Calculated properties

Compound & Symmetry & Case & Functional & Remark & Result \\
\hline
4H-SiC & - & complex of phosphorus at the silicon position and chlorine at the carbon position, 4H polytype, charge -1, spin 1/2, on the hexagonal site of C and the quasi-cubic site of Si, about C1 symmetry, nucleus: C with 4 Si at 1.83 to 1.89 Å, 1.83 Å from the atom with the most spin & r2SCAN on HSE06 geometries & in a test radical the isotropic part was over 25% off the all-electron value & A$_{iso}$(¹³C) 31.2 MHz; dipolar ¹³C hyperfine coupling constant T (A∥ = a$_{iso}$ + 2T) 2.63 MHz \\
C & Fd$\bar{3}$m & substitutional silver dopant, charge +2, spin 1/2, about C3v symmetry, nucleus: C with 4 C at 1.52 to 1.54 Å, 5.45 Å from the atom with the most spin, mean of 3 alike & DD-PBE0 on HSE06 geometries & - & A$_{iso}$(¹³C) 5.61 MHz; dipolar ¹³C hyperfine coupling constant T (A∥ = a$_{iso}$ + 2T) 1.00 MHz; net unpaired spin inside the atomic Voronoi polyhedron 0.007 electrons \\